Calculated properties

Q: What does GGA-PBEsol give for diffusion of the pair of substitutional S and a vacancy on Si sites along the coincidence interface of tetragonal MoSi2(110) with Ti(0001) (4:9 interface supercell, azimuthal rotation 0.1°, misfit strain of 2.8% and 2.5% taken up by Ti) (remark: the same calculation in r2SCAN missed its lab check; an idealized interface)?
A: The point-defect segregation energy from bulk MoSi₂ (negative if exothermic) is -2.17 eV.